Simulation summary

When TaBSe (space group R-3m) is calculated with DFT (r2SCAN), the density is 9.62 g/cm³, the energy above competing phases is -25 meV/atom, the cohesive energy is 6.43 eV/atom and the states at Fermi level is 0.16 per eV per atom.
When Cu2FO4P (space group C2/c, #15) is calculated with r2SCAN+U+rVV10, the largest atomic moment is 0.78 μB, the magnetisation is 0.00 T and the lead of parallel spins over the best other order is -7 meV per magnetic atom.
We ran Boltzmann equation in r2SCAN, with Sc's mass set to 118.7 on calcite-type BO3Sc (space group R-3c, #167) (temperature: 300, grain: 20, mass of: Sc, mass: 118.7) and found that its mean lattice thermal conductivity at 300 K by the Boltzmann equation in r2SCAN, with one element's mass changed is 12.41 W/(m K), its lattice thermal conductivity in its best direction at 300 K by the Boltzmann equation in r2SCAN, with one element's mass changed is 13.03 W/(m K), its lattice thermal conductivity in its worst direction at 300 K by the Boltzmann equation in r2SCAN, with one element's mass changed is 12.10 W/(m K), its ratio of the best direction's lattice thermal conductivity to the worst's at 300 K by the Boltzmann equation in r2SCAN, with one element's mass changed is 1.08, its mean lattice thermal conductivity with one isotope of each element at 300 K by the Boltzmann equation in r2SCAN, with one element's mass changed is 12.67 W/(m K) and its mean width of the phonons, as a share of their frequency, at 300 K by the Boltzmann equation in r2SCAN, with one element's mass changed is 1.40 %.
When Fe6GeV (space group P4/mmm, #123) is calculated with DFT (r2SCAN), the energy of formation is -0.1 eV/atom.
We ran r2SCAN, from the Fermi surface on C4Hf3Mo (space group R-3m, #166) and found that its mean plasma frequency is 2.82 eV.
We ran DFT (PBEsol) on Y3GeN (space group P4/mbm) and found that its shear modulus is 50 GPa and its Young's modulus is 129 GPa.
We ran DFT (r2SCAN) on Pt12Si5 (space group I4/m, #87) and found that its ratio of the second-greatest to the greatest of the three principal plasma energies is 1, its share of sunlight that a flat surface absorbs is 44 %, its transmittance of daylight through a film 10 nm thick is 23 %, its plasmonic quality −ε1/ε2 at 633 nm is 0.01, its reflectance at 633 nm is 56 % and its contrast of the reflectance between polarisations at 633 nm is 1 points.
When BaGe2O5 (space group Cmce, #64) is calculated with r2SCANh, the static permittivity is 13.